zirconium monosilicide (ZrSi) [Cmcm], complex of one Zr atom on an Si site and one Si vacancy; PBEsol + transition-state theory with r2SCAN vibrations (remark: the same calculation in r2SCAN missed its lab check on diffusion in compounds); log10 of the defect's own diffusion coefficient in cm²/s at 300 °C (along c) -23.5
charge-compensated Cr-doped tetragonal HfO<sub>2</sub> (P42/nmc) with Cr on 6.25% of cation sites and vacancies on 1.56% of O sites, stress-free, one quasi-random Hf30Cr2O63 cell; PBEsol (remark: the same calculation in r2SCAN+rVV10 missed its lab check; the tetragonal cell is distorted, and is tetragonal only on average; functionals disagree widely); mean static permittivity (at fixed strain) 44.6; lowest principal static permittivity (at fixed strain) 18.7; middle principal static permittivity (at fixed strain) 41.9; highest principal static permittivity (at fixed strain) 73.3
Co single atom on pristine GaS monolayer, free-standing, where it lands, in a periodic sheet of 64 atoms; HSE06+rVV10 on r2SCAN+rVV10 geometries; highest filled level relative to the vacuum (on the atom's side) -6.14 eV; lowest empty level relative to the vacuum (on the atom's side) -3.97 eV
ScPdSn [P-62c], r2SCAN structure; LAK; mean Fermi velocity 3.36 ×10⁵ m/s
splitting of CH<sub>3</sub>C(CH<sub>2</sub>)(CH<sub>3</sub>)NH<sub>2</sub>* into co-products CH<sub>3</sub>C(CH<sub>2</sub>)CH<sub>3</sub>* and NH<sub>2</sub>* on the (111) face of copper; rev-vdW-DF2 (remark: this method missed its lab check); activation barrier from the adsorbed reactant 1.14 eV
adsorbed SnCl<sub>2</sub> on hydroxylated alpha-Al<sub>2</sub>O<sub>3</sub>(0001), 15.3 bridging OH/nm², coverage 0.73 per nm², intact; r2SCAN+rVV10 (remark: not checked against measurements); adsorption energy (negative if bound) -1.98 eV
substitutional F on the O site in amorphous In-Ga-O (In:Ga = 1:2), at an O site originally bonded to Ga at 1.88 Å, Ga at 1.94 Å, Ga at 2.03 Å, Ga at 2.07 Å, Fermi level at the conduction band minimum, against ½F2 and ½O2; HSE06 (relaxed in HSE06) (remark: a learned potential made the glass; not checked against measurements; one site in one model); formation energy (charge +1) -0.31 eV
gas-phase ion-pair formation e⁻ + Zn(NHtBu) → Zn⁺ + NHtBu⁻ + e⁻; r2SCAN-D4//ωB97X-D3(BJ) (remark: not checked against measurements); thermochemical threshold energy at 0 K 9.65 eV
low-density amorphous InGaZnO<sub>4</sub> (5.53 g/cm³), O atom (bonded to 1 In and 2 Ga; to 1 In, 2 Ga and 1 Zn without the defect; 2.85 Å from the defect) at interstitial H (charge -1; as a hydroxyl; nearest metals Ga at 2.4 Å, Zn at 2.5 Å, Ga at 2.7 Å, In at 2.9 Å and Zn at 3.0 Å); r2SCAN (remark: not checked against measurements; a learned potential made the glass; metals trap two of the electrons, and in HSE06 such forms are almost never as stable as charge +1; includes a lasting rearrangement of the glass; without the cell's charged background, about 0.2 eV higher per unit of positive charge; with the core hole its sign may differ); initial-state O 1s binding-energy shift (relative to its element's mean in the defect-free film) -0.06 eV; initial-state O 1s binding-energy shift (relative to the same atom without the defect) -0.06 eV
CH<sub>2</sub>CHCHCH* dissociation to CH<sub>2</sub>CHCHC* + H* at the (111) surface of rhodium; harmonic transition-state theory on RPBE//rev-vdW-DF2; log10 of the forward rate constant in s⁻¹ (200 °C) 9.6; log10 of the forward rate constant in s⁻¹ (300 °C) 10.3; log10 of the forward rate constant in s⁻¹ (400 °C) 10.7; log10 of the backward rate constant in s⁻¹ (300 °C, per site at unit coverages) 8.2
CaAuCd [Pnma], r2SCAN structure, axes b < a < c; HSE06; ballistic conductance per area (across the (001) plane) 0.438 ×10¹⁵ S/m²; ballistic conductance per area (across the (100) plane) 0.408 ×10¹⁵ S/m²; ballistic conductance per area (across the (010) plane) 0.466 ×10¹⁵ S/m²; ballistic conductance per area (across the (110) plane) 0.491 ×10¹⁵ S/m²; ballistic conductance per area (across the (101) plane) 0.428 ×10¹⁵ S/m²; ballistic conductance per area (across the (011) plane) 0.491 ×10¹⁵ S/m²
Sc/Nb co-substituted Pca2₁ Hf<sub>0.5</sub>Zr<sub>0.5</sub>O<sub>2</sub> (Sc on 12.5% of cation sites, Nb on 12.5% of cation sites), stress-free, one quasi-random Hf12Zr12Sc4Nb4O64 cell, uniform polarization reversal with oxygen crossing the cation planes, through Pbcm; r2SCAN+rVV10 (remark: this method missed its lab check; real films switch at far lower fields); intrinsic coercive field from the path's steepest slope (forward) 15.8 MV/cm; intrinsic coercive field from the path's steepest slope (backward) 15.3 MV/cm
Si(100)(2×1)-H, one H atop each dimer atom, etch step (*Si)2(*SiH)SiF + HF(g) + HF(g) → (*Si)(*SiH)SiF2 + *SiH + HF(g) (HF breaking the Si-Si back bond, with a second HF as the proton's relay), 1.18 nm² cell; ωB97M-V//r2SCAN+rVV10 (remark: not checked against measurements); co-adsorption energy of both molecules before reaction (negative if bound) -0.74 eV; reaction energy (from the separated reactants to the separated products) -0.89 eV; reaction energy (from the separated reactants to the adsorbed products, before desorption) -1.17 eV; desorption energy of the gaseous product 0.28 eV
the gas-phase reaction Si(CH3)3(OC(CF3)(CHC(CF3)(O))) → Hhfac + Si(CH2)(CH3)2, Hhfac: hexafluoroacetylacetone (enol); ωB97M-V (remark: this method missed its lab check on main-group barriers; the saddle lies below the separated products); activation enthalpy at 298 K (one step) 296.7 kJ/mol; activation entropy at 298 K and 1 bar (one step) 8 J/(mol K)
bare Ru(0001), inhibitor layer of pyridine (bound by pyridine → pyridine*), 1.57 nm² cell, 0.6 molecules per nm²; r2SCAN+rVV10; fraction of the surface covered by the molecules' van der Waals spheres 0.21; diameter of the widest opening 8.6 Å; mean height of the molecules' top atoms above the surface 2.6 Å
gaseous Al(OH)3⁻, doublet, anion of: trihydroxoaluminium; ωB97X-D3(BJ) (remark: the ion is at best metastable); Hirshfeld charge on the Al atom 0.10 e; least positive Hirshfeld charge on one hydroxo ligand -0.38 e; most positive Hirshfeld charge on one hydroxo ligand -0.36 e; Hirshfeld spin population on the Al atom 0.77; lowest Hirshfeld spin population on one hydroxo ligand 0.06; highest Hirshfeld spin population on one hydroxo ligand 0.10